Calculated properties

Si_i point defect near the SiO₂-on-Si₃N₄ interface, 2.3 Å into the amorphous Si3N4 from interface 1, bonded to 2 N at charge +2, bonded to 1 N + 3 Si at charge -2
functional: DFT-HSE06
remark: one site in one model; includes a wider rearrangement of the stack; this method missed its lab check; includes rebonding
unrelaxed trap level (-1 → 0, initial-state geometry) above the valence band top of amorphous Si₃N₄: 1.86 eV
reorganization energy in the final charge state, q = -1 → 0: 1.17 eV
configuration-coordinate difference ΔQ between the 0 and -1 charge states: 9.0 amu^½ Å